| Crystal | Symmetry | Case | Method | Mean Se–neighbor distance (3 nearest neighbors) [Å] | Mean Te–neighbor distance (3 nearest neighbors) [Å] |
|---|---|---|---|---|---|
| ZrSnS2TeSe | #6 | 1/1 SL | r²SCAN+D3(BJ) | 2.715 | 2.935 |